Simulation summary

reaction H2* → 2 H* on Mo(110) precovered with 1.1 PhEt per nm², 1.75 nm² cell, PhEt: ethylbenzene | rev-vdW-DF2 (remark: this method missed its lab check on clean surfaces' barriers) | reverse activation barrier from the separately adsorbed products 1.07 eV | energy of the transition state relative to the gas-phase reactant -0.33 eV
an O vacancy holding one H in amorphous In-Ga oxide (In:Ga = 1:1) | HSE06 (remark: a learned potential made the glass; not checked against measurements; in r2SCAN it would probably ionise first at some sites) | standard deviation over sites of the lowest single-hop barrier (charge +1, from H on metal to a hydroxyl) 0.30 eV | standard deviation over sites of the lowest single-hop barrier (charge +1, H moves among the metals) 0.76 eV